Computed values

| Crystal | Space group | System | Theory | Result |
|---|---|---|---|---|
| nickel bismuthide | P6$_3$/mmc, No. 194 | cell parameters taken from NiSb | GGA-PBEsol | density of electronic states g(E) within roughly 0.2 eV on either side of the Fermi level 0.522 states/eV per atom; avg. Fermi velocity v$_F$ 6.961 10⁵ m/s; largest local spin magnetic moment μ$_{spin}$ 0.000 Bohr magnetons; intraband plasma frequency ω$_p$ (isotropic average) 6.899 eV; basal-plane Drude plasma energy ħω_p 7.161 eV; bare c-axis plasma frequency ω$_p$,c 6.343 eV |
| divanadium nitride | P$\bar{3}$m1, No. 164 | - | r²SCAN | density of electronic states g(E) within roughly 0.2 eV on either side of the Fermi level 0.570 states/eV per atom; avg. Fermi velocity v$_F$ 4.084 10⁵ m/s |